Calculated properties

clean α-Al$_{2}$O$_{3}$(0001) surface, surface Al atom (bonded to 5 O; 1.5 Å below the adsorbate-free surface's top heavy atom) beside intact adsorbed hexafluoroacetylacetone (enol), coverage 0.73 × 10¹⁴ cm⁻²; PBEsol ΔSCF on r2SCAN+rVV10 geometries (remark: its lab check passed, but had no case like this; at best metastable, as a reacted form is lower; a bond of the surface opens); core-level Al 2p3/2 binding-energy shift (relative to the substrate's own line) 0.30 eV